DFT results

| Compound | Space group | System | Functional | Remark | Result |
|---|---|---|---|---|---|
| the reaction MoCp2* → Mo(cyclo[CCHCHCHCH])(Cp)* + H* on Si-terminated Mo5Si3(110) | - | - | optB88-vdW//rev-vdW-DF2 | this method puts whole depositions too far uphill | reaction energy at infinite separation of the adsorbed species -0.79 eV |
| TaN | P-6m2 | Os migration by the vacancy mechanism, on N's site, paired with a vacancy of N | r²SCAN | not checked against measurements; activation energies built on it missed their lab check | in-plane migration barrier, (001) plane 4.17 eV; upper bound on the migration barrier for three-dimensional diffusion 4.97 eV; highest saddle-point energy for solute jumps, relative to the most stable solute–vacancy pair 2.11 eV |
| alpha-cristobalite SiO2 (101) surface carrying 4.9 × 10¹⁴ single silanols/cm² | - | band of the rock of CH3 bonded to N (the 2nd highest in wavenumber of 3 such; 2 modes per cell) at the reacting site after the step O-SiMe3* + ZrCp(NMe2)3 → O-Zr(C5H5)(NMe2)2* + SiMe3(NMe2) (earlier: SiMe3(NMe2) binds at O-H and loses NMe2 as HNMe2), 1.6 nm² per periodic cell | r2SCAN+rVV10 | such values missed their lab check in r2SCAN+rVV10; the product may have lower forms | intensity-weighted harmonic frequency ΣI_iω_i/ΣI_i 1157 cm-1; harmonic wavenumber after deuteration (H → D) 933 cm-1 |
| amorphous InGaZnO_x (In/Ga/Zn molar ratio 1/4/1) | - | O atom (bonded to 1 In, 1 Ga and 1 Zn at 1.80 to 2.16 Å), no defects, quench #6 | LAK on r2SCAN geometries | such values missed their lab check; a learned potential made the glass | C_Q (e²qQ/h) of ¹⁷O 4.13 MHz |
| S_Si–H complex near the Si(001)/SiO2 interface | - | 4.0 Å from interface 1 on the Si side | HISS | one site in one model; shallow levels aren't counted | defect charge stable across the Si bandgap 1 e |
| adsorbate-free Ru (0001) facet | - | C atom (in C8H20N2Si; bonded to 3 H and C; C-C 1.53 Å; one of 3 alike) of reacted SiH2(NHtBu)2 (split into C8H21N2Si (on Ru) and H (on Ru)), adsorbate coverage of 0.63 per nm² | PBEsol ΔSCF on r2SCAN+rVV10 geometries | not checked against measurements; other products may be lower; a charge-transfer final state, so the main line may lie higher | core-level C 1s binding-energy shift (relative to C bonded to 3 H and C in gaseous SiH2(NHtBu)2, after adding the adsorbate-free surface's work function) -0.38 eV |
| amorphous In-Zn oxide (In:Zn = 1:1) | - | In atom (bonded to 6 O; 2.33 Å from the defect) at an O vacancy (charge +2; the missing O was bonded to 4 In; nearest metals In at 2.2 Å, In at 2.3 Å, In at 2.4 Å, In at 2.8 Å and Zn at 3.2 Å) | r²SCAN | not checked against measurements; a learned potential made the glass; without the cell's charged background, about 0.2 eV higher per unit of positive charge; with the core hole its sign may differ | In 1s binding energy shift without final-state effects, relative to the In average in the defect-free film -0.25 eV; initial-state In 1s core-level shift (CLS) from the same atom's binding energy in the pristine structure -0.07 eV |
| Pd(111) (clean surface) | - | ordered monolayer of the phosphonic acid C10H6F17O3P (R-PO(OH)2 → RPO3H* + ½ H2, R = 1H,1H,2H,2H-perfluorodecyl), packing density 3.05 molecules/nm², 1 per supercell | rev-vdW-DF2 | this kind of calculation missed its lab check; r2SCAN+rVV10's magnetism here may be an artefact; such tilts were far too large | θ_tilt of the chains (vs surface normal) 46 ° |
| amorphous In-Ga-Zn oxide (In:Ga:Zn = 1:1:4) | - | O atom (bonded to 1 Ga and 2 Zn; 1.59 Å from the defect) at interstitial H (charge -1; as a hydroxyl; nearest metals Zn at 2.3 Å, Zn at 2.5 Å, Zn at 2.5 Å, Zn at 2.6 Å and Ga at 2.9 Å) | r²SCAN | such values missed their lab check; a learned potential made the glass; it may ionize in a larger cell; metals trap two of the electrons, and in HSE06 such forms are almost never as stable as charge +1; includes a lasting rearrangement of the glass | C_Q (e²qQ/h) of ¹⁷O -4.22 MHz; electric-field-gradient (EFG) asymmetry η 0.56 |
| amorphous TiSi2O6 | - | reaction Si-O + H2O → Si-OH + H-O of one molecule with one Si-O bond, mean over 3 typical bonds | PBE0-D3(BJ) on r2SCAN+rVV10 geometries | barely checked against measurements; a learned potential made the glass; probably about 0.2 eV too low, to judge by coupled cluster on molecules; the search is unsure in glasses with a metal; at some sites the attacked bond doesn't fully break; at some sites a higher saddle may lie on the way | transition-state energy relative to the gas-phase molecule and pristine glass 1.20 eV |
| Si0.5Ge0.5(100) with Si–OH and Ge–H on every dimer, alternating between the two sides of the row | - | etch step (*GeH)(*Si)2Si(OH) + HCl(g) → (*GeH)(*Si)2SiCl + H2O(g) (HCl replacing OH), initial d(Si–O) = 1.66 Å, d(Si–Si) = 2.35 and 2.36 Å, d(Si–Ge) = 2.47 Å at the reacting Si, 1.66 Å bond cleaved, 1.22 nm² supercell | r2SCAN+rVV10 | one random arrangement of the alloy | Si-Cl distance at the transition state (a bond that the reaction forms) 2.39 Å; O-H distance at the transition state (a bond that the reaction forms) 0.98 Å; scissile Cl–H bond length in the transition structure 2.17 Å; scissile Si–O bond length in the transition structure 2.01 Å |
| Br/Al(100) with 0.8 Br atoms nm⁻² adsorbed on the originally clean surface | - | removal of one surface atom as Al(g), 1.27 nm² slab cell | r2SCAN+rVV10 | not checked against measurements; an upper bound | E_rem, lowest value among the sites found, any ligands sourced from the surface 3.95 eV |
| baddeleyite-type hafnium(IV) oxide | - | Li–Sr complex (Li(i)–Sr(Hf)), charge 0, spin 1/2, about C1 symmetry, nucleus: Sr with 7 O at 2.27 to 2.52 Å, part of the defect, 4.43 Å from the atom with the most spin | HSE | this charge is never the stable one | ⁸⁷Sr quadrupole coupling e²Qq/h 80.9 MHz; EFG asymmetry (V_xx − V_yy)/V_zz 0.85; Voronoi atomic spin population ρ 0.010 electrons; s-projected spin magnetization within the atom's PAW sphere 0.003 electrons; l = 1 component of the spin population in the atom's PAW sphere 0.005 electrons; d-orbital spin population in the atom's PAW sphere 0.005 electrons |
| reaction Ir(EtCp)* + O* → Ir(cyclo[C(CH2CH2)CHCHCHCH])* + OH* on Ir(100) | - | - | harmonic transition-state theory on optB88-vdW//rev-vdW-DF2 | the same calculation in rev-vdW-DF2 missed its lab check on barriers | log10 k_fwd (s⁻¹ per site, unit coverages) at 200 °C 0.3; log10 k_fwd (s⁻¹ per site, unit coverages) at 300 °C 2.3; log10 k_fwd (s⁻¹ per site, unit coverages) at 400 °C 3.7 |
| initially bare rutile TiO2(110), after replacing 5.2 O per nm² by S | - | reaction O(surface) + H2S(g) → S(surface) + H2O(g), 1.15 nm² slab cell | HSE06//r2SCAN+rVV10 | not checked against measurements; sensitive to the slab's thickness | integral reaction energy at this coverage, averaged from zero coverage 0.68 eV; mean reaction energy between 3.5 nm⁻² and this coverage 0.79 eV |
| amorphous ternary oxide containing gallium and zinc in a mole ratio of 5 to 1 | - | Ga atom (bonded to 5 O; 2.18 Å from the defect) at an O vacancy holding one H (charge +1; as H on metal; the missing O was bonded to 2 Ga and 1 Zn; nearest metals Ga at 1.8 Å, Ga at 2.2 Å, Zn at 2.4 Å, Ga at 2.9 Å and Ga at 3.1 Å) | r²SCAN | not checked against measurements; a learned potential made the glass; without the cell's charged background, about 0.2 eV higher per unit of positive charge; with the core hole its sign may differ | Ga 1s binding energy shift without final-state effects, relative to the Ga average in the defect-free film 0.33 eV; initial-state Ga 1s core-level shift (CLS) from the same atom's binding energy in the pristine structure 0.34 eV |
| wurtzite ZnO | P63mc | Pd on Zn's site, charge +2, spin 1, about C3v symmetry, nucleus: O with 4 Zn at 1.94 to 1.98 Å, 4.97 Å from the atom with the most spin, mean of 6 alike | HSE | - | ¹⁷O isotropic hyperfine coupling constant -1.34 MHz; ¹⁷O dipolar hyperfine coupling T (A∥ = a_iso + 2T) -1.15 MHz; nuclear quadrupole coupling constant of ¹⁷O -0.39 MHz; EFG asymmetry (V_xx − V_yy)/V_zz 0.32; Voronoi atomic spin population ρ 0.012 electrons; l = 1 component of the spin population in the atom's PAW sphere 0.011 electrons |
| amorphous InGaZnO_x (In/Ga/Zn molar ratio 5/1/6) | - | O atom (of a hydroxyl; neighbours In at 2.18 Å (which has 5 O), In at 2.26 Å (6 O), In at 2.26 Å (6 O); H at 1.032 Å; 1.03 Å from the defect) at interstitial H (charge +1; as a hydroxyl; nearest metals In at 2.4 Å, Zn at 2.5 Å, In at 2.6 Å, In at 2.7 Å and In at 3.0 Å) | r2SCAN with a full core hole | such values missed their lab check; a learned potential made the glass | O K-edge XAS onset shift vs. the same atom in the defect-free structure 1.26 eV; ΔE_centroid (O K-edge XAS, relative to the same atom without the defect) 1.15 eV |
| Pca2_1 Hf0.5Zr0.5O2(001) ferroelectric capacitor with Si-terminated CoSi2(001) electrodes under short-circuit boundary conditions | - | 8 cation planes thick, ordered alloy, fluorite-type CoSi2 strained to fit the film, abrupt single-domain model, polarization counted from cubic fluorite, with 1/2 O added and 1/2 H added for each outermost cation at its top interface, polarized toward the top interface, planes counted from the interface that the polarization points away from | r2SCAN+rVV10 | not checked against measurements; the electrode is strained by up to 5.1%; an electrode reconstructed | out-of-plane polar displacement of cations relative to anions in cation layer 8 0.24 Å |
| β-Si3N4(0001) surface terminated with 6.0 NH2 and 6.0 NH per nm² | - | band of the antisymmetric N-H stretch of hydrogen-bonded NH2 bonded to Ru and Si (one mode per cell) at the reacting site after the step Ru(dmbd)(CO)3 → Ru(dmbd)(CO)2* + CO (dmbd = 2,3-dimethylbutadiene), 1.5 nm² per periodic cell | GGA-PBEsol | not checked against measurements; the product may have lower forms | surface-normal component of the infrared intensity per cell 1.8 km/mol |
| amorphous Ga-Zn oxide (Ga:Zn = 1:1) | - | O atom (bonded to 1 Ga and 2 Zn; 3.38 Å from the defect) at interstitial H (charge -1; as H on metal; nearest metals Ga at 1.6 Å, Ga at 2.5 Å, Zn at 2.7 Å, Ga at 2.8 Å and Zn at 3.0 Å) | r²SCAN | such values missed their lab check; a learned potential made the glass; usually not the lowest form at this charge; includes a lasting rearrangement of the glass | C_Q (e²qQ/h) of ¹⁷O 5.27 MHz; electric-field-gradient (EFG) asymmetry η 0.64 |
| gallium on the silicon site near the interface of Si3N4 on polar-face Al0.25Ga0.75N | - | a-Si3N4, 1.7 Å from interface 1 on metal-polar Al0.25Ga0.75N(0001), site with 4 N neighbours | HISS | one site in one model; involves a charge at which the stack's own anions bond to each other; the same calculation in HSE06 missed its lab check | +1/0 CTL relative to the Al0.25Ga0.75N VBM 1.05 eV |
| Re-doped 2H-MoS2 (P63/mmc) with 4.17% of Mo sites substituted (7.7×10²⁰ cm⁻³) | - | ordered uncharged dopants in a bulk layered crystal, r2SCAN+rVV10-optimized lattice of the undoped material, spin-orbit effects ignored | LAK on r2SCAN+rVV10 geometries | not checked against measurements | mean height above the valence-band top of the Re d level resonant with the conduction band 1.35 eV; E_min − E_VBM for the Re d level in the conduction band 1.22 eV; upper limit of the conduction-band Re d level above the valence band maximum (VBM) 1.47 eV; fractional occupation of the Re d level in the conduction band 0.0 %; degree of localisation on Re of the Re d level in the conduction band 28 % |
| zinc-blende boron nitride | - | substitutional Ti impurity at the B site (Ti(B)), charge -1, spin 1, about Td symmetry, nucleus: N with 4 B at 1.53 to 1.57 Å, 4.0 Å from the atom with the most spin, mean of 12 alike | r2SCAN on HSE06 geometries | - | ¹⁴N NQCC -0.53 MHz; Voronoi atomic spin population ρ 0.003 electrons |
| 2-atom Fe cluster adsorbed on Si(111) whose top Si atoms each carry one CH3 | - | unreacted with the surface | rev-vdW-DF2 | the same calculation in r2SCAN+rVV10 missed its lab check; an atom lies within the surface; the lowest form lies wholly beneath the top layer; the flat form isn't level | energy change on going from the flat-lying to the heaped or upright form 1.39 eV |
| amorphous In-Ga oxide (In:Ga = 2:1) | - | O atom (bonded to 2 In and 1 Ga; 3.64 Å from the defect) at interstitial H (charge -1; as H on metal; nearest metals Ga at 1.7 Å, In at 2.2 Å, In at 2.8 Å, Ga at 2.9 Å and Ga at 3.1 Å) | HSE06 on r2SCAN geometries | such values missed their lab check; a learned potential made the glass; the structure isn't a minimum in HSE06; usually not the lowest form at this charge | C_Q (e²qQ/h) of ¹⁷O 4.46 MHz |
| ZrSiO4 | I41/amd | F on O's site next to a vacancy of Zr, charge 0, spin 1/2, about C1 symmetry, nucleus: Zr with 8 O at 1.98 to 2.41 Å, 2.41 Å from the atom with the most spin | HSE | this charge is never the stable one; the isotropic part lacks core polarization | axial hyperfine parameter b of ⁹¹Zr (defined by A∥ = a + 2b) 0.27 MHz |
| ZrO2(-111) (monoclinic, clean surface) | - | band of the C-H stretch of CH3 bonded to N (the lower in wavenumber of 2 such; one mode per cell) at the reacting site after the step SiMe3(NMe2) → SiMe3* + NMe2*, 1.3 nm² per periodic cell | r2SCAN+rVV10 | the product may have lower forms | mean bond length ⟨r⟩ of the stretching bonds 1.121 Å; Cartesian interatomic force constant along the bond 23.1 eV/Å² |
| H_i near the SiO2/Si0.75Ge0.25(110) interface, Si0.75Ge0.25 coherently strained to Si | - | 0.2 Å into the Si0.75Ge0.25 from interface 1, 1 Si neighbours at charge +1, 1 Si at charge -1 | HSE | one site in one model; its rebonding leaves an atom further out short of a bond; its depth differs with its charge; this method missed its lab check | +1/-1 CTL relative to the Si0.75Ge0.25 VBM 0.67 eV; CTL (+1/-1) depth below the Si0.75Ge0.25 CBM 0.23 eV; thermodynamic charge-state transition energy (+1/-1) measured from the valence band top of amorphous SiO2 4.48 eV; E_CBM(a-SiO2) − ε(+1/-1) 2.99 eV |
| zircon-type hafnium(IV) silicate | - | Ti–La complex (Ti(Hf)–La(Hf)), charge state +1, total spin 1, approximate point group C1 | HSE | - | net spin magnetization summed over all Hf sites -0.04 electrons; net spin magnetization summed over all La sites 0.01 electrons; net spin magnetization summed over all O sites 2.06 electrons; net spin magnetization summed over all Si sites -0.02 electrons; net spin magnetization summed over all Ti sites -0.01 electrons |
| zinc-blende CdTe | F-43m | Te on Cd's site, charge 0 | r²SCAN | such values missed their lab check, which had only other elements | initial-state Cd 3d core-level binding energy shift relative to the pristine crystal for an atom 5.0 Å from the defect center -0.19 eV; mean initial-state Cd 3d binding energy shift of 2 atoms at 5.1 Å from the defect centre, relative to the pristine crystal -0.19 eV |
| H2* → 2 H* on Al-terminated RuAl(100) with 5.6 I atoms per nm² preadsorbed | - | slab cell with a surface area of 1.07 nm² | rev-vdW-DF2 | - | hydrogen–hydrogen distance in the transition structure (bond being broken) 1.08 Å; imaginary frequency of the transition state (magnitude, rigid slab) 1242 cm-1; net QTAIM charge on the adsorbate in the transition state -0.55 e; ZPVE correction to the forward barrier height 0.00 eV |